Q: What does r2SCAN+SOC give for IrPtBaGe2 (space group I-4m2, No. 119)?
A: The heat of formation is -0.70 eV per atom.

Task: estimate the r2SCAN+SOC result for SnCuPdAg (space group I-4m2, No. 119).
Answer: heat of formation -0.12 eV per atom

Q: What does WC give for ZnBr3 (space group C2, No. 5) (remark: doubtful: it includes the strain energy of another functional's geometry)?
A: The heat of formation is -0.79 eV per atom.

Task: estimate the vdW-DF-cx result for MgAgZn2 (space group P4/mmm).
Answer: heat of formation -0.07 eV per atom

Q: What does r2SCAN-L give for PtFrF6 (space group R-3m, No. 166)?
A: The heat of formation is -1.81 eV per atom.

Q: What does hybrid DFT (HSE06) give for IrRh3 (space group Pm-3m, No. 221)?
A: The heat of formation is -0.01 eV per atom.

Q: What does DFT (PBEsol) give for Rb2K3LiO2Te (space group Pmm2)?
A: The heat of formation is -1.15 eV per atom.

Q: What does BLYP give for InLaGe (space group P3m1, No. 156) (remark: doubtful: it includes the strain energy of another functional's geometry)?
A: The heat of formation is -0.56 eV per atom.

Q: What does revTPSS give for HgRuZr2 (space group P4/mmm, No. 123) (remark: doubtful: it includes the strain energy of another functional's geometry)?
A: The heat of formation is -0.43 eV per atom.

Task: estimate the DFT (r2SCAN) result for Ti4P5 (space group I4/m, No. 87).
Answer: heat of formation -1.03 eV per atom

Task: estimate the MACE-MPA-0 (machine-learned potential) result for B35 iron monogermanide.
Answer: heat of formation -0.13 eV per atom

Task: estimate the hybrid DFT (HSE06) result for AlSbAs2 (space group Cm, No. 8) (remark: doubtful: it includes the strain energy of another functional's geometry).
Answer: heat of formation -0.11 eV per atom

Task: estimate the LDA+SOC result for Mo2HfSiC4 (space group P3m1, No. 156) (remark: doubtful: it includes the strain energy of another functional's geometry).
Answer: heat of formation 0.21 eV per atom

Q: What does DFT (PBEsol) give for W5Cu (space group Cmmm)?
A: The heat of formation is 0.30 eV per atom.

Task: estimate the hybrid DFT (HSE06) result for NaIBr2 (space group P63/mmc).
Answer: heat of formation -0.95 eV per atom

Q: What does DFT (r2SCAN) give for Pt4LaCa (space group Immm, No. 71)?
A: The heat of formation is -0.99 eV per atom.

Q: What does DFT (r2SCAN) give for CdMgS2 (space group P-4m2, No. 115)?
A: The heat of formation is -1.22 eV per atom.

Task: estimate the hybrid DFT (HSE06) result for RuV3 (space group Cmcm, No. 63).
Answer: heat of formation -0.42 eV per atom

Q: What does DFT (PBEsol) give for SrKSCl (space group R3m, No. 160)?
A: The heat of formation is -1.98 eV per atom.

Task: estimate the vdW-DF result for Ti3STe5 (space group P3m1).
Answer: heat of formation -0.86 eV per atom

Task: estimate the PET-OMAD-S (machine-learned potential) result for In5Ag (space group P4/mmm, No. 123).
Answer: heat of formation 0.00 eV per atom

Q: What does r2SCAN+rVV10 give for RhLaSi2 (space group R-3m, No. 166) (remark: doubtful: it includes the strain energy of another functional's geometry)?
A: The heat of formation is -0.98 eV per atom.

Q: What does r2SCAN+SOC give for B4Al2PSb5 (space group P3m1)?
A: The heat of formation is 0.17 eV per atom.

Q: What does r2SCAN+D3(BJ) give for SnNbSSe3 (space group P3m1, No. 156)?
A: The heat of formation is -0.71 eV per atom.